{"formula": "K₄SSe", "sg": "#166", "xc": "PBEsol", "elastic constant C33 [GPa]": 30.12, "elastic constant C44 [GPa]": 10.18, "Poisson's ratio (Hill average)": 0.287, "longitudinal speed of sound in a polycrystal [km/s]": 3.832, "transverse speed of sound in a polycrystal [km/s]": 2.095, "elastic Debye temperature [K]": 212.8}